HF-mediated splitting of the Ti–O bond in the TiF3-OSi(OH)3 cluster model of titanium silicate in aqueous media, extra explicit waters: 3, etchant: 1 M, path: new group binds to the metal first | LC-ωPBE-D3(BJ)/SMD//B3LYP-D4 (remark: this method missed its lab check; the metal has fewer neighbors than in many solids, so may react far more easily than its film; the metal may hold too few waters; ωB97M-V's barriers on metals are below measured ones; forms with a further bridge, which can be much lower, were left out) | Gibbs energy of activation at 25 °C taken as the largest increase from the reactants or any preceding minimum 36.7 kJ mol⁻¹ | log10 of the reaction rate per bond in 1/s from the Eyring equation at 25 °C with 1 M etchant 6.4
the aqueous cleavage of the Si-N bond of Si(OH)3-NHSiH3 (a cluster model of silicon nitride) by HF2⁻, 2 further explicit waters, etchant at 1 mol/L, an alternative to the lowest path found, associative path | PBE0-D3(BJ)/SMD//B3LYP-D4 (remark: this method missed its lab check; ωB97M-V's Si-N barriers are far below those from measured etch rates) | Gibbs energy of activation at 25 °C taken as the largest increase from the reactants or any preceding minimum 61.2 kJ mol⁻¹
wet-etch step in which H3PO4 in water breaks the Si-O bond of the SiO2 cluster model Si(OSiH3)(OH)2-OSiH3, 1 further explicit water, 1 mol/L etchant, associative path other than the lowest one found | ωB97M-V/C-PCM//B3LYP-D4 (remark: this method missed its lab check; a structure keeps a stray imaginary mode) | Gibbs energy of activation at 25 °C taken as the largest increase from the reactants or any preceding minimum 88.2 kJ mol⁻¹
aqueous reaction Si(NH2)3-NH2 + F⁻ (Si–N cleavage, SiN_x cluster model), no explicit water beyond the model, etchant concentration 1 mol·L⁻¹, associative mechanism | ωB97M-V/C-PCM//B3LYP-D4 (remark: this method missed its lab check; with so few waters the barrier may be far off; ωB97M-V's Si-N barriers are far below those from measured etch rates) | Gibbs energy of activation at 25 °C taken as the largest increase from the reactants or any preceding minimum 99.2 kJ mol⁻¹ | log10 of the reaction rate per bond in 1/s from the Eyring equation at 25 °C with 1 M etchant -4.6
reaction in water in which H2O2, acting with HF, oxidizes the Si–Ge bond of Si(OH)3-GeH3 (a molecular model of SiGe), microsolvated by 3 additional waters, 1 M etchant with its components preassociated, oxidation via a stepwise route | ωB97M-V/C-PCM//B3LYP-D4 (remark: this method missed its lab check; ωB97M-V's barriers for Ge and SiGe are far above those from measured etch rates) | Gibbs energy of activation at 25 °C taken as the largest increase from the reactants or any preceding minimum 104.5 kJ mol⁻¹ | log₁₀(k_TST/s⁻¹) per bond (25 °C, [preassociated etchant] = 1 M) -5.5
aqueous cleavage of the Si-Si bond of SiH(NH2)2-SiH3 (a cluster model of silicon-rich nitride) by HF, explicit solvation by 3 further H2O, 1 mol dm⁻³ etchant, by an associative mechanism | DLPNO-CCSD(T)/CBS//B3LYP-D4 plus ωB97M-V/SMD solvation (remark: this method missed its lab check; probably overstates the barrier, as another protonated group would leave first) | Gibbs energy of activation at 25 °C taken as the largest increase from the reactants or any preceding minimum 66.7 kJ mol⁻¹ | log10 of the reaction rate per bond in 1/s from the Eyring equation at 25 °C with 1 M etchant 1.1
the aqueous cleavage of the Si-O bond of Si(OH)3-OH by H3PO4, no further explicit waters, etchant at 1 mol/L, associative path | ωB97M-V/C-PCM//B3LYP-D4 (remark: this method missed its lab check) | Gibbs energy of activation at 25 °C taken as the largest increase from the reactants or any preceding minimum 59.6 kJ mol⁻¹ | log10 of the reaction rate per bond in 1/s from the Eyring equation at 25 °C with 1 M etchant 2.4
aqueous cleavage of the Si-N bond of Si(OPO(OH)2)(OH)2-NHSiH3 (a cluster model of nitride in phosphoric acid) by two HF, associative reaction path, 1 M etchant as a preformed complex, 3 added explicit waters | ωB97M-V/SMD//B3LYP-D4 (remark: this method missed its lab check; ωB97M-V's Si-N barriers are far below those from measured etch rates) | Gibbs energy of activation at 25 °C taken as the largest increase from the reactants or any preceding minimum 29.3 kJ mol⁻¹ | log₁₀(k_TST/s⁻¹) per bond (25 °C, [preassociated etchant] = 1 M) 7.7
aqueous-phase Si–N bond scission by F⁻/NH4⁺ in the SiN_x model cluster Si(NH2)F2-NHSiH3, associative reaction path, 1 M etchant as a preformed complex, 3 added explicit waters | LC-ωPBE-D3(BJ)/SMD//B3LYP-D4 (remark: this method missed its lab check; probably overstates the barrier, as another protonated group would leave first; ωB97M-V's Si-N barriers are far below those from measured etch rates) | Gibbs energy of activation at 25 °C taken as the largest increase from the reactants or any preceding minimum 33.3 kJ mol⁻¹ | log₁₀(k_TST/s⁻¹) per bond (25 °C, [preassociated etchant] = 1 M) 7.0
Ge–O bond cleavage in Ge(OH)3-OSiH3 (a cluster model of SiGe oxide) by H3PO4 in aqueous solution, no further explicit waters, etchant at 1 mol/L, an alternative to the lowest path found, associative path | ωB97M-V/SMD//B3LYP-D4 (remark: this method missed its lab check) | Gibbs energy of activation at 25 °C taken as the largest increase from the reactants or any preceding minimum 49.6 kJ mol⁻¹
the aqueous oxidation of the Ge-Ge bond of GeH2(GeH3)-GeH3 (a cluster model of germanium) by HO2⁻, 2 further explicit waters, etchant at 1 mol/L, one-step oxidation | ωB97M-V/C-PCM//B3LYP-D4 (remark: this method missed its lab check; ωB97M-V's barriers for Ge and SiGe are far above those from measured etch rates) | Gibbs energy of activation at 25 °C taken as the largest increase from the reactants or any preceding minimum 110.7 kJ mol⁻¹ | log10 of the reaction rate per bond in 1/s from the Eyring equation at 25 °C with 1 M etchant -6.6
aqueous oxidation of the Si-As bond of SiH2(OH)-AsH2 (a cluster model of arsenic-doped silicon) by H2O2 with HF, microsolvated by 3 additional waters, 1 M etchant with its components preassociated, oxidation via a stepwise route | LC-ωPBE-D3(BJ)/SMD//B3LYP-D4 (remark: this method missed its lab check) | Gibbs energy of activation at 25 °C taken as the largest increase from the reactants or any preceding minimum 94.0 kJ mol⁻¹ | log₁₀(k_TST/s⁻¹) per bond (25 °C, [preassociated etchant] = 1 M) -3.7
aqueous GeH3-SiH3 + HF + H3O⁺ reaction (Ge–Si cleavage, SiGe cluster model), reactants plus 3 explicit H2O, preformed etchant complex conc. 1 M, direct non-adduct route | DLPNO-CCSD(T)/CBS//B3LYP-D4 plus ωB97M-V/SMD solvation (remark: this method missed its lab check; ωB97M-V's barriers for Ge and SiGe are far above those from measured etch rates) | Gibbs energy of activation at 25 °C taken as the largest increase from the reactants or any preceding minimum 206.1 kJ mol⁻¹ | log₁₀(k_TST/s⁻¹) per bond (25 °C, [preassociated etchant] = 1 M) -23.3
solution-phase oxidation of the Si-Si linkage of SiH3-SiH3 (a molecular cluster representing silicon) by HO2⁻ in water, 1 M etchant, 2 extra explicit solvent waters, competing path to the lowest found, oxidation in multiple steps | LC-ωPBE-D3(BJ)/SMD//B3LYP-D4 (remark: this method missed its lab check) | Gibbs energy of activation at 25 °C taken as the largest increase from the reactants or any preceding minimum 86.5 kJ mol⁻¹
aqueous SnF3-OSn(OH)3 + HF + H3O⁺ reaction (Sn–O cleavage, SnO2 cluster model), 1 M pre-complexed etchant, +3 explicit H2O, new metal-ligand bond forms first | LC-ωPBE-D3(BJ)/SMD//B3LYP-D4 (remark: this method missed its lab check; the metal has fewer neighbors than in many solids, so may react far more easily than its film; the metal may hold too few waters; ωB97M-V's barriers on metals are below measured ones; forms with a further bridge, which can be much lower, were left out) | Gibbs energy of activation at 25 °C taken as the largest increase from the reactants or any preceding minimum 67.9 kJ mol⁻¹ | log₁₀(k_TST/s⁻¹) per bond (25 °C, [preassociated etchant] = 1 M) 0.9
aqueous-phase hydrolysis of the Si-Ge linkage by water in the SiF3-Ge(SiH3)3 cluster representing SiGe, neat H₂O, associative path, 3 added explicit H₂O | PBE0-D3(BJ)/SMD//B3LYP-D4 (remark: this method missed its lab check; ωB97M-V's barriers for Ge and SiGe are far above those from measured etch rates) | Gibbs energy of activation at 25 °C taken as the largest increase from the reactants or any preceding minimum 56.4 kJ mol⁻¹ | log10 of the reaction rate per bond in 1/s from the Eyring equation for pure water at 25 °C 2.9